Computed values

Within DFT (PBEsol), SnSiO4 (Cmmm, orthorhombic) ((010) biaxial strain, ε = -0.5%) is found to have a longest distance from O to its first shell of neighbours of 2.283 Å and a strain normal to the (010) plane of 0.115 %.
KLaTi2O6 (Amm2, orthorhombic) ((001) biaxial strain, ε = +1%) was studied in DFT (PBEsol), where its longest distance from O to its first shell of neighbours equals 2.023 Å and its strain normal to the (001) plane equals -0.668 %.
Within DFT (PBEsol), W2TeO9 (Cmmm, orthorhombic) is found to have a longest distance from O to its first shell of neighbours of 1.914 Å.
Ca2TiSnO6 (Pmm2, orthorhombic) (at 16 gigapascals) was studied in DFT (PBEsol), where its longest distance from O to its first shell of neighbours equals 1.985 Å and its change in volume equals -9.270 %.
olivine LiMnPO4 (uniaxially strained by -1.5% along [001]) was studied in DFT (PBEsol) (remark: not the ground state), where its longest distance from O to its first shell of neighbours equals 1.565 Å and its mean transverse strain equals 0.357 %.
cotunnite HfO2 (Pnma, orthorhombic) was studied in DFT (PBE), where its longest distance from O to its first shell of neighbours equals 2.272 Å.
SiO2 (Ima2, orthorhombic) (uniaxially strained by +0.75% along [100]) was studied in DFT (PBEsol), where its longest distance from O to its first shell of neighbours equals 1.624 Å and its mean transverse strain equals -0.336 %.
α-TiO ((001) biaxial strain, ε = -1%) was studied in DFT (r2SCAN), where its longest distance from O to its first shell of neighbours equals 2.149 Å and its strain normal to the (001) plane equals 0.701 %.
Within DFT (PBE), TiVO4 (Pmc2_1, orthorhombic) is found to have a longest distance from O to its first shell of neighbours of 1.967 Å.
HfTi2VO8 (Pm, monoclinic) was studied in DFT (r2SCAN), where its longest distance from O to its first shell of neighbours equals 2.110 Å.
Within DFT (r2SCAN), BaSrHfZrO6 (P2/m) (at 4 GPa) is found to have a longest distance from O to its first shell of neighbours of 2.092 Å and a change in volume of -2.359 %.
Within DFT (PBE), Na12Au2CuAgO8 (Amm2, orthorhombic) is found to have a longest distance from O to its first shell of neighbours of 2.416 Å.
Within DFT (r2SCAN), CrVO4-type PVO4 (Cmcm) (-1.5% biaxial strain in the (001) plane) is found to have a longest distance from O to its first shell of neighbours of 1.554 Å and a strain normal to the (001) plane of 1.364 %.
Cs2PbO3 (Cmc2_1, orthorhombic) (uniaxially strained by -1% along [001]) was studied in DFT (PBE), where its longest distance from O to its first shell of neighbours equals 2.220 Å and its mean transverse strain equals 0.239 %.
BaSrCuO3 (Imm2, orthorhombic) ((001) biaxial strain, ε = +1%) was studied in DFT (PBE), where its longest distance from O to its first shell of neighbours equals 2.071 Å and its strain normal to the (001) plane equals -0.725 %.
Pb2ZrSnO6 (Cm, monoclinic) ((001) biaxial strain, ε = -1.2%) was studied in DFT (PBEsol), where its longest distance from O to its first shell of neighbours equals 2.211 Å and its strain normal to the (001) plane equals 1.180 %.